Simulation summary

TiBiAl2O6 (space group R3), on the lattice of TiBiFe2O6 by PBEsol -> magnetization M 0.10 μB per atom
RbKV₂F₁₀ (space group Pmc2₁) by PBE+U -> formation energy per atom -3.16 eV atom⁻¹
GeAlAsSe (space group P4/mmm) by PET-OMat-S (machine-learned potential) (remark: without LO-TO splitting) -> top zone-centre optical mode 148 1/cm
NbMo3S8 (space group Imm2), -0.8% uniaxial strain along [100] by PBE+D3(BJ) -> volume per atom 17.4 Å³/atom
MnCo (space group Pm-3m), biaxially strained by -1.5% in the (111) plane by SCAN -> N(E) within ~0.2 eV of EF 0.751 states/eV per atom, Fermi velocity averaged over the Fermi surface 3.535 10⁵ m/s, spin polarization ratio near the Fermi energy 76.31 %, largest local spin magnetic moment μ_spin 3.017 Bohr magnetons, strain energy 6.116 meV/atom, average in-plane stress (tensile positive) -6.330 GPa
L10 CoNi by PBEsol -> a 2.422 angstrom, unit cell dimension c 3.536 angstrom, mass per unit volume 9.421 g/cm3, mean nearest-neighbor separation 2.422 angstrom
InGaSSe (space group P-6m2), uniaxially strained by -1% along [1-100] by PBE+D3(BJ) -> calculated energy band gap 0.67 eV
InAlN₂ (space group Cm), uniaxially strained by -3% along [100] by LDA -> direction-averaged hole mass mh (harmonic mean) 0.428 m_0, strain energy 8.144 meV/atom, axial stress under uniaxial loading (tensile positive) -6.654 GPa
Sc₃GaN (space group Pm-3m) by PBEsol -> density of states at the Fermi level 0.425 states/eV per atom, isotropic shear modulus μ (Hill approximation) 93.57 GPa, E_Hill 222.8 GPa, c11 260.6 GPa, c12 49.57 GPa, c44 86.34 GPa
PbZrO3 (space group Pnma), +3% uniaxial strain along [010], other dimensions held by PBE -> electron band mass 0.41 m_0
Mg₄ZnS₂Te₃ (space group R3m) by PBE -> direction-averaged hole mass mh (harmonic mean) 0.371 m_0
germanium(II) selenide, ultrathin sheet by HSE06 -> E_vac − E_CBM 3.14 eV
HfRe (space group P-6m2), fixed HfMn cell by PBE -> mean nearest-neighbor separation 2.835 angstrom, mean distance d_avg of the 12 nearest atoms from the Re site 2.943 angstrom
CdNiCl₄ (space group C2/m), uniaxially strained by -1.2% along [010] by r2SCAN+rVV10 -> calculated energy band gap 2.48 eV
Mg₂CdZn₃O₆ (space group Cm) by PBE (remark: doubtful: the differences between the cells may be largely numerical noise or rounding) -> direction-averaged hole mass mh (harmonic mean) 0.719 m_0
YDy₃Ni₄Sb₄ (space group P-43m), under an applied pressure of 12 GPa by PBEsol -> volume per atom 18.6 Å³/atom
digallium pentatelluride (space group I4/m) by PBE (remark: without LO-TO splitting) -> top zone-centre optical mode 220 1/cm
Mn₃Ni₂AgP₃ (space group Amm2), biaxially strained by +0.8% in the (001) plane by PBEsol -> magnetization M 0.73 μB per atom
diplatinum silicide (space group I4/mmm), uniaxially strained by +1% along [001] by PBE -> N(E) within ~0.2 eV of EF 0.249 states/eV per atom, Fermi velocity averaged over the Fermi surface 10.70 10⁵ m/s, strain energy 0.830 meV/atom, axial stress under uniaxial loading (tensile positive) 1.711 GPa
WGeO₄ (space group P4/mmm) by PBE -> volume per atom 9.9 Å³/atom
YO (space group F-43m), -1% biaxial strain in the (110) plane by PBEsol -> N(E) within ~0.2 eV of EF 0.747 states/eV per atom, Fermi velocity averaged over the Fermi surface 3.992 10⁵ m/s, strain energy 2.265 meV/atom, average in-plane stress (tensile positive) -1.957 GPa
Cd₂SSe (space group R3m) by SevenNet-0 (machine-learned potential) -> volume per atom 28.1 Å³/atom
Sb₂STe₂ (space group R3m), under an applied pressure of 6 GPa by PBE+D3(BJ) (remark: without LO-TO splitting) -> top zone-centre optical mode 227 1/cm
carbon, ultrathin sheet, uniaxial ΔL/L0 = +4.8% along the in-plane direction orthogonal to a shortest lattice vector by SCC-DFTB+LJ (tight binding) -> frequency of the lowest Γ-point optical mode (negative values denote imaginary frequencies) 798.3 1/cm